## intermetallic Y3NiAg2 (space group P4/mmm)
AM05 results
remark: doubtful: it includes the strain energy of another functional's geometry
formation energy from the elements: -0.30 eV atom⁻¹